{"compound": "wurtzite cadmium selenide", "system": "started as wurtzite", "method": "r²SCAN", "lattice constant a [Å]": 4.343, "lattice constant c [Å]": 7.084, "density [g/cm³]": 5.492, "mean distance to the nearest neighbour [Å]": 2.657, "shortest distance from Cd to another atom [Å]": 2.657, "expt.": "a = 4.3, c = 7.002 Å (wurtzite), density = 5.74 g/cm³ (300 K)"}
{"compound": "rhombohedral Ga6AlP3As4", "space_group": "R3m, #160", "system": "-3% uniaxial strain along [11-20]", "method": "PBEsol", "lattice constant a [Å]": 3.934, "lattice constant c [Å]": 67.85, "density [g/cm³]": 4.685, "mean distance to the nearest neighbour [Å]": 2.382, "shortest distance from Ga to its first shell of neighbours [Å]": 2.352, "longest distance from Ga to its first shell of neighbours [Å]": 2.447}
{"compound": "trigonal YGdO3", "space_group": "P3m1, #156", "method": "PBEsol", "lattice constant a [Å]": 3.672, "lattice constant c [Å]": 5.809, "density [g/cm³]": 7.203, "mean distance to the nearest neighbour [Å]": 2.278, "shortest distance from Gd to its first shell of neighbours [Å]": 2.218, "longest distance from Gd to its first shell of neighbours [Å]": 2.560}
{"compound": "monoclinic BiSbSeTe2", "space_group": "C2/m, #12", "method": "PBE+D3(BJ)", "lattice constant a [Å]": 19.85, "lattice constant b [Å]": 4.242, "lattice constant c [Å]": 7.360, "density [g/cm³]": 7.180, "mean distance to the nearest neighbour [Å]": 3.003, "β of the conventional cell [°]": 97.04}
{"compound": "monoclinic ordered Hf0.5Zr0.5SnS4", "space_group": "C2/m, #12", "method": "r²SCAN", "lattice constant a [Å]": 12.80, "lattice constant b [Å]": 7.344, "lattice constant c [Å]": 7.339, "density [g/cm³]": 4.461, "mean distance to the nearest neighbour [Å]": 2.552, "β of the conventional cell [°]": 124.5}
{"compound": "Sr4Mn2Fe7O17", "space_group": "P1", "method": "PBE+U", "lattice constant a [Å]": 6.161, "lattice constant b [Å]": 6.189, "lattice constant c [Å]": 11.95}
{"compound": "trigonal ZrNb4VN6", "space_group": "P3m1, #156", "method": "PBEsol", "lattice constant a [Å]": 3.089, "lattice constant c [Å]": 15.05, "density [g/cm³]": 7.984, "mean distance to the nearest neighbour [Å]": 2.165}
{"compound": "rhombohedral ordered PbS0.5Se0.25Te0.25", "space_group": "R3m, #160", "system": "-1% biaxial strain in the (0001) plane", "method": "PBE", "lattice constant a [Å]": 4.337, "lattice constant c [Å]": 43.40, "density [g/cm³]": 7.748, "mean distance to the nearest neighbour [Å]": 3.056, "shortest distance from Pb to its first shell of neighbours [Å]": 3.008, "longest distance from Pb to its first shell of neighbours [Å]": 3.240}